RbTl<sub>2</sub>TaSe<sub>4</sub> (I-42m) was studied in HSE, where its onset of strong absorption (10 per μm) equals 3.380 eV, its reflectance at 589 nm equals 20.42 %, its refractive index at 589 nm equals 2.649, its extinction coefficient at 589 nm equals 0.000, its refractive index at 193 nm equals 1.865 and its extinction coefficient at 193 nm equals 1.659. Zn2SnSe4 (P-42m) was studied in r²SCAN, where its onset of strong absorption (10 per μm) equals 2.285 eV, its reflectance at 589 nm equals 25.81 %, its refractive index at 589 nm equals 3.024, its extinction coefficient at 589 nm equals 0.336, its refractive index at 193 nm equals 2.192 and its extinction coefficient at 193 nm equals 1.962. Within TM, CaF2 (Fm-3m) is found to have an onset of strong absorption (10 per μm) of 7.869 eV, a reflectance at 589 nm of 4.351 %, a refractive index at 589 nm of 1.527, an extinction coefficient at 589 nm of 0.000, a refractive index at 193 nm of 1.688 and an extinction coefficient at 193 nm of 0.000. In the lab, it shows a refractive index of 1.4338 (cubic, single crystal, at 589 nm, 298 K). Zr2TiPtS8 (P2/m) was studied in rev-vdW-DF2, where its onset of strong absorption (10 per μm) equals 1.089 eV, its reflectance at 589 nm equals 44.99 %, its refractive index at 589 nm equals 3.901, its extinction coefficient at 589 nm equals 2.085, its refractive index at 193 nm equals 1.887 and its extinction coefficient at 193 nm equals 1.914. Within HSE, Hg<sub>2</sub>SiGeO<sub>6</sub> (R-3) is found to have an onset of strong absorption (10 per μm) of 4.544 eV, a reflectance at 589 nm of 12.50 %, a refractive index at 589 nm of 2.094, an extinction coefficient at 589 nm of 0.000, a refractive index at 193 nm of 2.308 and an extinction coefficient at 193 nm of 0.772. Within GGA-PBEsol, Bi<sub>4</sub>Y<sub>3</sub>InO<sub>12</sub> (P1) is found to have an onset of strong absorption (10 per μm) of 3.255 eV, a reflectance at 589 nm of 20.35 %, a refractive index at 589 nm of 2.644, an extinction coefficient at 589 nm of 0.000, a refractive index at 193 nm of 2.122 and an extinction coefficient at 193 nm of 1.584. Within HSE, Zn<sub>4</sub>Sn<sub>2</sub>SiGeN<sub>8</sub> (Pm) is found to have an onset of strong absorption (10 per μm) of 3.823 eV, a reflectance at 589 nm of 17.03 %, a refractive index at 589 nm of 2.405, an extinction coefficient at 589 nm of 0.001, a refractive index at 193 nm of 2.855 and an extinction coefficient at 193 nm of 0.808. LaBiO<sub>4</sub> (C2/c) was studied in HSE, where its onset of strong absorption (10 per μm) equals 3.581 eV, its reflectance at 589 nm equals 13.49 %, its refractive index at 589 nm equals 2.161, its extinction coefficient at 589 nm equals 0.000, its refractive index at 193 nm equals 2.126 and its extinction coefficient at 193 nm equals 0.263. Se<sub>8</sub>Te<sub>3</sub>O (C2) was studied in r2SCAN+rVV10 (remark: doubtful: it relaxed to a cell whose proportions differ from the given one's by over 8%), where its onset of strong absorption (10 per μm) equals 1.666 eV, its reflectance at 589 nm equals 43.20 %, its refractive index at 589 nm equals 4.320, its extinction coefficient at 589 nm equals 1.457, its refractive index at 193 nm equals 1.731 and its extinction coefficient at 193 nm equals 1.326. Within GGA-PBEsol, CdZn4O5 (I-4) is found to have an onset of strong absorption (10 per μm) of 2.084 eV, a reflectance at 589 nm of 14.47 %, a refractive index at 589 nm of 2.092, an extinction coefficient at 589 nm of 0.473, a refractive index at 193 nm of 1.987 and an extinction coefficient at 193 nm of 0.587. BeHgPb<sub>2</sub>S<sub>4</sub> (P-42m) was studied in HSE, where its onset of strong absorption (10 per μm) equals 2.180 eV, its reflectance at 589 nm equals 30.77 %, its refractive index at 589 nm equals 3.457, its extinction coefficient at 589 nm equals 0.330, its refractive index at 193 nm equals 1.543 and its extinction coefficient at 193 nm equals 2.022. Within HSE, Sn<sub>11</sub>Si (C2) is found to have an onset of strong absorption (10 per μm) of 1.065 eV, a reflectance at 589 nm of 61.65 %, a refractive index at 589 nm of 5.555, an extinction coefficient at 589 nm of 3.868, a refractive index at 193 nm of 0.699 and an extinction coefficient at 193 nm of 2.313.